## Rb3YBr6 (R-3), on the lattice of Rb3ScBr6
DFT (PBEsol) results
remark: without LO-TO splitting
maximum zone-center phonon frequency (no LO-TO splitting): 197 cm^-1

## LiCa2AgBr6 (#146)
PET-MAD-S 1.6 (machine-learned potential) results
remark: without LO-TO splitting
maximum zone-center phonon frequency (no LO-TO splitting): 231 cm^-1

## LaSc2NSe2 (P-3m1)
HSE06 hybrid DFT results
DOS within ~0.2 eV of EF: 0.308 states/eV per atom
Hill shear modulus: 56.28 GPa
VRH-averaged elastic modulus E: 143.0 GPa
elastic stiffness constant C11: 157.1 GPa
elastic stiffness constant C12: 75.72 GPa
elastic stiffness constant C13: 70.11 GPa

## cubic perovskite BaNbO3
mBEEF results
calculated bandgap: 0.00 eV

## zinc-blende gallium(III) arsenide (#216), +4.5% strain along [001], no Poisson relaxation
BLYP results
calculated bandgap: 0.00 eV
experiment: unstrained GaAs (cubic, F-43m): band gap 1.35 eV

## ScAgTe2 (#113)
DFT (PBEsol) results
calculated min. direct gap: 0.510 eV

## LiScNiPb (#216)
HSE06 hybrid DFT results
remark: doubtful: it includes the strain energy of another functional's geometry
heat of formation: -0.50 eV atom⁻¹

## MgZn4Se3Te2 (Cm), -2% biaxial strain in the (001) plane
PET-MAD-S 1.6 (machine-learned potential) results
average volume per atom: 25.1 Å^3/atom